Calculated properties

HfZr3Mo4Si4 [Pm] was studied in r2SCAN+SOC (remark: doubtful: it includes the strain energy of another functional's geometry), where its enthalpy of mixing ΔH_mix from the Pnma end members HfMoSi and ZrMoSi equals 0.778 meV per atom.